Simulation summary

Crystal; Symmetry; Case; Method; Result
C6H4ClNO2; P-1; pressure: 3 GPa; HSE06+D3; "longest distance from C to its first shell of neighbours 1.466 Å; change in volume -14.08 %"
C2H8N2; P21/c; pressure: 2 GPa; HSE06+D3; "longest distance from C to its first shell of neighbours 1.093 Å; change in volume -10.65 %"
WMoC; Pca21; uniaxial strain ∥ [001]: +0.8%; r2SCAN meta-GGA; "longest distance from C to its first shell of neighbours 2.134 Å; mean transverse strain -0.227 %"